First-principles data

- CuAu7(SeO3)8 (P-1, no. 2): optB86b-vdW cell volume per atom 15.6 Å³/atom
- PdRuO4 (Cmmm, no. 65), (111) slab: r²SCAN surface energy per unit area 1.25 J/m2
- Li2Mg3SnP4 (P-3m1): the study of doping limits (r2SCAN, against HSE06's band edges) n-type Fermi-level limit below EC 0.10 eV
- Y2Ni17 (P63/mmc), interstitial H: r²SCAN E_bind (single H interstitial) 0.28 eV, volume occupied by a single inserted H atom 1.6 Å³, net cell magnetic moment change ΔM for one added H atom -0.48 μ_B, loss of net moment upon insertion of a single hydrogen atom 0.48 μ_B